First-principles data

Within DFT-PBE, alpha2-trititanium aluminide is found to have a mean density of states in a window of roughly ±0.4 eV centred on EF of 0.983 states/eV per atom.

Within DFT-r2SCAN, CuPt-ordered In2AsSb (R3m) is found to have a mean density of states in a window of roughly ±0.4 eV centred on EF of 0.054 states/eV per atom.

ordered Ta0.5Nb0.5N (Pmm2, orthorhombic) was studied in DFT-r2SCAN, where its mean density of states in a window of roughly ±0.4 eV centred on EF equals 0.065 states/eV per atom.

Within DFT-r2SCAN, ordered Mo0.5W0.5N (P3m1, trigonal) (4 + 4 superlattice) is found to have a mean density of states in a window of roughly ±0.4 eV centred on EF of 0.342 states/eV per atom.

TaNbCS (Imm2, orthorhombic) was studied in DFT-PBE (remark: doubtful: the average over energy may be far from the value at the Fermi level itself, and can even change the other way), where its mean density of states in a window of roughly ±0.4 eV centred on EF equals 0.180 states/eV per atom.

Y2MnNiCo2 (Pmma) (1 + 1 superlattice) was studied in RPBE, where its mean density of states in a window of roughly ±0.4 eV centred on EF equals 1.052 states/eV per atom, its spin polarisation near the Fermi level equals -14.86 % and its highest spin moment of any atom equals 2.325 μB.

NbMoSe4 (Cm, monoclinic) was studied in DFT (LDA) (remark: doubtful), where its mean density of states in a window of roughly ±0.4 eV centred on EF equals 0.482 states/eV per atom.

FeCoPdNi (Pmmm) was studied in DFT (LDA), where its mean density of states in a window of roughly ±0.4 eV centred on EF equals 0.895 states/eV per atom, its spin polarisation near the Fermi level equals -47.54 % and its highest spin moment of any atom equals 2.759 μB.